First-principles data

polar o-Hf0.5Zr0.5O2 with 3.12% of the cations replaced by Zn and 1.56% of the O sites left vacant as compensation ((111) film at +2% biaxial strain, one quasi-random Zr16Hf15ZnO63 cell, uniform polarization reversal with the polar and spacer layers swapping roles) was studied in DFT (LDA) (remark: not checked against measurements), where its E_reversed − E_initial (dopants fixed in place) equals 12.7 meV per formula unit and its ½ΔP on switching, c-axis component equals 48.0 μC/cm².

An interstitial H atom paired with a F-for-N substitution (H_i–F_N) in gallium(III) nitride (net spin 0 μB at charge +3 and 1 μB at charge +2) was studied in HSE06 + one-dimensional multiphonon theory (remark: one charge is never the lowest (negative U); the pair isn't bound at some charges; one vibration describes it poorly; from an extrapolated curve; near or past the s-wave limit, so it only shows fast capture; such values missed their lab check badly, and real capture can be far faster), where its direct multiphonon electron capture cross-section at 300 K, charge state +3 equals 1e-11 cm², its direct multiphonon electron capture cross-section at 150 K, charge state +3 equals 2.2e-11 cm², its direct multiphonon electron capture cross-section at 450 K, charge state +3 equals 6.6e-12 cm², its Cn (300 K, direct multiphonon capture, defect charge q = +3 before capture) equals 0.00027 cm³/s and its activation energy of the electron capture cross-section near 300 K, charge state +3 equals -0.03 eV.

Within rev-vdW-DF2, the reaction Ir(CH2CHCH)(CO)3* → Ir(CO)3* + CH2CHCH* on Ir(211) is found to have a transition-state Ir–C bond length for the bond being broken of 2.89 angstrom, an imaginary frequency of the transition state (magnitude, rigid slab) of 83 1/cm, a Q_ads^TS (Bader, net) of -0.32 e and a ZPE difference between transition state and initial state of -0.04 eV.

The reaction O-GaMe2* + H2O → O-GaMe(OH)* + CH4 (co-reactant's ligand exchange; following O-H* + GaMe3 → O-GaMe2* + CH4; the grafted Ga is bonded to one O and one OH of the surface) on hydroxylated monoclinic HfO2(-111), with 2.3 terminal OH and 2.3 bridging OH per nm² (1.31 nm² cell) was studied in transition-state theory on r2SCAN+rVV10 (remark: this method missed its lab check on barriers; a higher saddle may lie on the way; the barrier may be largely the molecule's release from another site), where its decadic logarithm of the rate of passage over the barrier (s⁻¹ per empty site) starting from gas at 1 Torr and 400 °C equals 3.2, its common logarithm of the rate coefficient in s⁻¹ for reaction from the adsorbed state at T = 100 °C equals -2.8, its common logarithm of the rate coefficient in s⁻¹ for reaction from the adsorbed state at T = 200 °C equals 0.4, its common logarithm of the rate coefficient in s⁻¹ for reaction from the adsorbed state at T = 300 °C equals 2.5 and its common logarithm of the rate coefficient in s⁻¹ for reaction from the adsorbed state at T = 400 °C equals 4.0.